{"compound": "additional O atom in a-Ni50Ta50", "system": "one supercell, rate-limiting saddle of the lowest-barrier percolating path, Ni at 1.94 Å and Ta at 1.98 and 2.00 Å nearby, without ZPE", "method": "DFT (r2SCAN)", "remark": "not checked against measurements; for H in metallic glasses such barriers are mostly above the measured ones; a learned potential made the glass", "per-atom permeation barrier with respect to gaseous triplet O2 [eV]": -1.98, "activation energy for diffusion Q_d [eV]": 1.93}
{"compound": "additional O atom in a-Ni60Nb40", "system": "averaged over supercells, no ZPE correction", "method": "RPBE on rescaled r²SCAN geometries", "remark": "not checked against measurements; an unconverged hop may be higher; for H in metallic glasses such barriers are mostly above the measured ones; a learned potential made the glass", "per-atom permeation barrier with respect to gaseous triplet O2 [eV]": -1.34}
{"compound": "additional He atom in a-Ti37Al27C36", "system": "one supercell, rate-limiting saddle of the lowest-barrier percolating path, Ti at 1.80 Å and Al at 2.16 and 2.36 Å nearby, without ZPE", "method": "DFT (r2SCAN)", "remark": "not checked against measurements; for H in metallic glasses such barriers are mostly above the measured ones; a learned potential made the glass", "solution energy plus diffusion barrier per atom, from He gas [eV]": 2.93, "activation energy for diffusion Q_d [eV]": 1.35}
{"compound": "an extra O atom in amorphous Cu50Zr50", "system": "mean over cells, without zero-point energy", "method": "PBEsol on rescaled r²SCAN geometries", "remark": "not checked against measurements; for H in metallic glasses such barriers are mostly above the measured ones; a learned potential made the glass", "per-atom permeation barrier with respect to gaseous triplet O2 [eV]": -3.78}